Simulation summary

crystal  symmetry  method  intraband plasma energy at the r2SCAN level [eV]
PtAg2  P-3m1  the bands' velocities (r2SCAN, with PBEsol's spin-orbit correction)  6.67
LaHgAl  C2/m  the bands' velocities (r2SCAN, with PBEsol's spin-orbit correction)  2.62